Crystal, Space group, System, Theory, Result
PtNi3Si5, P3m1, "In substituting for Si (site 5 of 5), 1 in 20", MGGAC, electronic density of states near the Fermi level (within about 0.4 eV) 0.282 states/eV per atom
cobalt hafnium silicide (Co2HfSi2), "I4/mmm, No. 139", -, rev-vdW-DF2, electronic density of states near the Fermi level (within about 0.4 eV) 0.545 states/eV per atom
La2Pt3GaSi4, P-4m2, -, PBEsol, electronic density of states near the Fermi level (within about 0.4 eV) 0.329 states/eV per atom
scandium hafnium boride (ScHf2B6), "P-31m, No. 162", -, HSE06, electronic density of states near the Fermi level (within about 0.4 eV) 0.138 states/eV per atom
calcium copper oxide (Ca2CuO3), "Immm, No. 71", "Y replacing Ca, 10% Y doping", MS0, electronic density of states near the Fermi level (within about 0.4 eV) 0.174 states/eV per atom
zirconium telluride (Zr5Te6), "P-3m1, No. 164", "K replacing Zr (site 1 of 4), 1 out of 15", HSE06, electronic density of states near the Fermi level (within about 0.4 eV) 0.489 states/eV per atom
Rh-Cu compound Rh2Cu, "P-3m1, No. 164", "neutral Cu on the Rh site, 27-atom supercell", HSE12s, electronic density of states near the Fermi level (within about 0.4 eV) 0.729 states/eV per atom
Mg-Sc-Sn compound MgSc6Sn, "P-6m2, No. 187", -, PBEsol, electronic density of states near the Fermi level (within about 0.4 eV) 1.413 states/eV per atom; Hill-averaged shear modulus G_H 37.58 GPa; polycrystalline Young's modulus (Hill) 93.75 GPa; elastic stiffness constant C11 107.9 GPa; elastic stiffness constant C12 42.89 GPa; elastic stiffness constant C13 34.91 GPa
Ca-Au compound Ca3Au4, "R-3, No. 148", "Ag replacing Au (site 1 of 3), 1 out of 16", r²SCAN+SOC, electronic density of states near the Fermi level (within about 0.4 eV) 0.426 states/eV per atom
Ca3Ag2Zn2P4, P-3m1, "La substituting for Ca (next to 3 Ag, 6 P and 3 Zn), 1 in 9", BEEF-vdW, electronic density of states near the Fermi level (within about 0.4 eV) 0.167 states/eV per atom
B1 Pd6 Si1 Sr2, "C2/m, No. 12", -, r2SCAN, electronic density of states near the Fermi level (within about 0.4 eV) 0.380 states/eV per atom
6R-TaSe2, -, "Ca replacing Ta (site 2 of 2), 1 out of 8", r2SCAN, electronic density of states near the Fermi level (within about 0.4 eV) 0.433 states/eV per atom